| Formula | Symmetry | System | Functional | Remark | Result |
|---|---|---|---|---|---|
| hcp Re | P63/mmc | at 2 GPa | LDA (VWN) | - | electronic DOS in a window of about ±0.2 eV centered on the Fermi energy 0.849 states/eV per atom; Fermi velocity averaged over the Fermi surface 5.631 10⁵ m/s |
| trigonal Al3 Cu1 Ni1 | P3m1 | - | r2SCAN meta-GGA | - | electronic DOS in a window of about ±0.2 eV centered on the Fermi energy 0.188 states/eV per atom; Voigt–Reuss–Hill shear modulus 93.16 GPa; VRH Young's modulus 226.4 GPa; elastic stiffness constant C11 248.0 GPa; elastic stiffness constant C12 79.52 GPa; elastic stiffness constant C13 58.75 GPa |
| B2 LuIr | Pm-3m | - | LAK | doubtful: the k-mesh, or the interpolation on it, may be too coarse | electronic DOS in a window of about ±0.2 eV centered on the Fermi energy 0.126 states/eV per atom |
| A15 Mo3Ge | - | same cell size and shape as Mo3Si | DFT-LDA | doubtful | electronic DOS in a window of about ±0.2 eV centered on the Fermi energy 0.404 states/eV per atom |
| AlB2-type tantalum diboride | P6/mmm | -3.6% strain applied along the [11-20] axis | DFT (PBE) | - | electronic DOS in a window of about ±0.2 eV centered on the Fermi energy 0.344 states/eV per atom; Fermi velocity averaged over the Fermi surface 8.401 10⁵ m/s; E_strain 21.09 meV per atom; uniaxial stress (tension positive) -20.35 GPa |
| L12 PtCu3 | - | +1.2% strain applied along the [001] axis | DFT (PBEsol) | - | electronic DOS in a window of about ±0.2 eV centered on the Fermi energy 0.459 states/eV per atom; Fermi velocity averaged over the Fermi surface 5.060 10⁵ m/s; orientationally averaged unscreened plasma frequency 6.609 eV; ab-plane unscreened plasma frequency 6.644 eV; Drude plasma frequency for light polarized along c 6.537 eV; ρ0λ averaged over transport directions 8.560 10⁻¹⁶ Ω m² |
| rock-salt LaSe | Fm-3m | - | LDA (VWN) | - | electronic DOS in a window of about ±0.2 eV centered on the Fermi energy 0.617 states/eV per atom; Fermi velocity averaged over the Fermi surface 6.599 10⁵ m/s; orientationally averaged unscreened plasma frequency 5.448 eV; ρ0λ averaged over transport directions 11.74 10⁻¹⁶ Ω m² |
| trigonal C1 Nb1 Ti1 | P3m1 | - | DFT (PBE) | - | electronic DOS in a window of about ±0.2 eV centered on the Fermi energy 1.018 states/eV per atom; Fermi velocity averaged over the Fermi surface 2.508 10⁵ m/s |
| α-scandium | - | - | DFT (PBE) | - | electronic DOS in a window of about ±0.2 eV centered on the Fermi energy 2.024 states/eV per atom; Fermi velocity averaged over the Fermi surface 2.244 10⁵ m/s |
| WC-type VN | P-6m2 | - | r2SCAN meta-GGA | - | electronic DOS in a window of about ±0.2 eV centered on the Fermi energy 0.122 states/eV per atom |
| D022 titanium trialuminide | - | - | DFT-LDA | - | electronic DOS in a window of about ±0.2 eV centered on the Fermi energy 0.425 states/eV per atom; Fermi velocity averaged over the Fermi surface 4.651 10⁵ m/s |
| rock-salt ScAs | Fm-3m | +1% biaxial strain in the (001) plane | r2SCAN meta-GGA | - | electronic DOS in a window of about ±0.2 eV centered on the Fermi energy 0.107 states/eV per atom; orientationally averaged unscreened plasma frequency 2.482 eV; ab-plane unscreened plasma frequency 2.455 eV; Drude plasma frequency for light polarized along c 2.536 eV; ρ0λ averaged over transport directions 56.25 10⁻¹⁶ Ω m²; resistivity–mean free path product in the basal plane 57.31 10⁻¹⁶ Ω m² |